First-principles data

compound, system, theory, remark, result
amorphous SiO2 with 4.1 OH/nm², "reaction O-H* + MoO2Cl2 → O-MoO2Cl* + HCl at a full inhibitor layer of octylphosphonic acid (bound by OctPO3H2 + OH* → PC8H18O3* + H2O; 4.1 per nm²), less one molecule per cell,, 1.45 nm² periodic slab, gas held at 10 Pa", transition-state theory on rev-vdW-DF2//r2SCAN+rVV10, "not checked against measurements; from a constrained structure, not a true saddle; one patch of a glass that a learned potential made; the reference layer relaxed to a lower form; the separated products may be too high; the slab has a lower form; the top may be a constrained point on the way into the layer; with estimated vibrations", "log10 of the net turnover frequency in s⁻¹ at 250 °C, neglecting competing reactions -0.8; log10 of the net turnover frequency in s⁻¹ at 400 °C, neglecting competing reactions -0.8; log10 of the net turnover frequency in s⁻¹ at 550 °C, neglecting competing reactions -0.8"
bare Ru(0001), "reaction Ru(EtCp)2 → C14H17Ru* + H* (by C-H scission; Ru(EtCp)2 = bis(ethylcyclopentadienyl)ruthenium) at a full inhibitor layer of (diethylamino)trimethylsilane (bound by SiMe3(NEt2) → SiC7H18N* + ½ H2; 1.9 per nm²), 1.57 nm² cell, gas at 10 Pa", transition-state theory on r2SCAN+rVV10, "not checked against measurements; assumes that the H is carried off; the inhibitors move aside, over an unknown barrier; with estimated vibrations", "log10 of the net turnover frequency in s⁻¹ at 150 °C, neglecting competing reactions -3.5; log10 of the net turnover frequency in s⁻¹ at 250 °C, neglecting competing reactions -3.1; log10 of the net turnover frequency in s⁻¹ at 350 °C, neglecting competing reactions -2.8"
W(110) (clean surface), "reaction HfCl4 → HfCl3* + Cl* at a full inhibitor layer of benzoic acid (bound by PhCOOH → C7H5O2* + ½ H2; 2.0 per nm²), 1.48 nm² periodic slab, gas held at 10 Pa", transition-state theory on optB88-vdW//r2SCAN+rVV10, "not checked against measurements; from a constrained structure, not a true saddle; no saddle was found; the inhibitors move aside, over an unknown barrier; the product can fall back, so it assumes a further step that takes 1 s; with estimated vibrations", "log10 of the net turnover frequency in s⁻¹ at 150 °C, neglecting competing reactions -4.7; log10 of the net turnover frequency in s⁻¹ at 250 °C, neglecting competing reactions -6.4; log10 of the net turnover frequency in s⁻¹ at 350 °C, neglecting competing reactions -7.6"
bare Cu(110), "reaction [C4H9S]* + HfCl4 → Cl* + [C4H9S]HfCl3 at a full inhibitor layer of butanethiol (bound by BuSH → C4H9S* + ½ H2; 5.6 per nm²), less one molecule per cell,, 1.08 nm² cell, gas at 10 Pa", transition-state theory on r2SCAN+rVV10, "not checked against measurements; from a constrained structure, not a true saddle; the products lie above the transition state; the separated products may be too high; the top may be a constrained point on the way into the layer; with estimated vibrations", "log10 of the net turnover frequency in s⁻¹ at 150 °C, neglecting competing reactions -2.9; log10 of the net turnover frequency in s⁻¹ at 250 °C, neglecting competing reactions -2.0; log10 of the net turnover frequency in s⁻¹ at 350 °C, neglecting competing reactions -1.6"
clean TiN(100) surface, "reaction [C4H9S]* + Ru(acac)2(CO)2 → [C4H9S]Ru(acac)2(CO)* + CO (Ru(acac)2(CO)2 = bis(acetylacetonato)dicarbonylruthenium) at a full inhibitor layer of butanethiol (bound by BuSH → C4H9S* + ½ H2; 5.6 per nm²), 1.78 nm² periodic slab, gas held at 10 Pa", transition-state theory on optB88-vdW//r2SCAN+rVV10, "not checked against measurements; from a constrained structure, not a true saddle; the final products' energy is unknown; the reference layer relaxed to a lower form; with estimated vibrations", "log10 of the net turnover frequency in s⁻¹ at 150 °C, neglecting competing reactions -76.3; log10 of the net turnover frequency in s⁻¹ at 250 °C, neglecting competing reactions -62.7; log10 of the net turnover frequency in s⁻¹ at 350 °C, neglecting competing reactions -53.5"
"chlorinated monoclinic HfO2(-111), with 2.3 terminal Cl and 6.9 bridging Cl per nm²", "reaction Cl* + aniline → NHPh* + HCl, 1.31 nm² cell, gas at 10 Pa", transition-state theory on rev-vdW-DF2//r2SCAN+rVV10, this method missed its lab check on sticking probabilities; a lower path may exist; includes the strain of a crowded layer; the saddle may be that of another motion, "log10 of the net turnover frequency in s⁻¹ at 150 °C, neglecting competing reactions -13.2; log10 of the net turnover frequency in s⁻¹ at 250 °C, neglecting competing reactions -11.0; log10 of the net turnover frequency in s⁻¹ at 350 °C, neglecting competing reactions -9.5; log10 of the net turnover frequency in s⁻¹ at 450 °C, neglecting competing reactions -8.4"
Mo(110) (clean surface), "reaction MoF6 → MoF5* + F* at a full inhibitor layer of 3-hexyne (bound by hexyne → C6H9* + ½ H2; 3.3 per nm²), 1.54 nm² periodic slab, gas held at 10 Pa", transition-state theory on optB88-vdW//r2SCAN+rVV10, "not checked against measurements; from a constrained structure, not a true saddle; the adsorbed precursor is ionized, so this holds only at about one per cell; the product can fall back, so it assumes a further step that takes 1 s; the rate leaves out the wait in a deeper state, so may be far too fast; the top may be a constrained point on the way into the layer; with estimated vibrations", "log10 of the net turnover frequency in s⁻¹ at 250 °C, neglecting competing reactions 2.7; log10 of the net turnover frequency in s⁻¹ at 400 °C, neglecting competing reactions 0.6; log10 of the net turnover frequency in s⁻¹ at 550 °C, neglecting competing reactions -1.7"